We ran PET-OMat-S (machine-learned potential) on Ti₅ZrN₆ (No. 164) and found that its volume is 10.0 Å³ per atom. When Co₃NiCu₃Zn (No. 187) is calculated with MACE-MPA-0 (machine-learned potential) (remark: without LO-TO splitting), the highest phonon wavenumber at q = 0 (without LO–TO splitting) is 249 1/cm. We ran PBEsol on Mg₂TiSiO₆ (No. 146) (-1.2% strain applied along the [0001] axis) and found that its a-axis length is 4.932 angstrom, its unit-cell parameter c is 13.40 angstrom, its density is 3.892 g cm⁻³, its mean nearest-neighbour distance is 1.855 angstrom, its shortest center-to-vertex distance in the Ti coordination polyhedron is 1.885 angstrom and its first-shell Ti bond distance (max.) is 2.049 angstrom. We ran PBE on Cs₃ZnCl₅ (No. 140) (+1.5% strain applied along the [110] axis) and found that its electron effective mass m* is 0.43 m₀. We ran PBE on ZnSiS₃ (No. 161) and found that its Voigt–Reuss–Hill shear modulus is 26.14 GPa, its Young's modulus (Voigt–Reuss–Hill average) is 70.42 GPa, its single-crystal elastic constant C11 is 143.4 GPa, its single-crystal elastic constant C12 is 79.10 GPa and its single-crystal elastic constant C13 is 33.60 GPa. When InGaAlP₃ (No. 44) (+3% equibiaxial strain in (001)) is calculated with revPBE, the electron effective mass m* is 0.11 m₀. When WSeTe (No. 187) (+1% equibiaxial strain in (0001)) is calculated with rev-vdW-DF2 (remark: without LO-TO splitting), the highest phonon wavenumber at q = 0 (without LO–TO splitting) is 283 1/cm. We ran CHGNet 0.3.0+D3(BJ) (machine-learned potential) on Al₄P₂AsSb (No. 25) (at p = 8 GPa) (remark: doubtful: it relaxed to a cell whose proportions differ from the given one's by over 8%) and found that its volume is 20.4 Å³ per atom.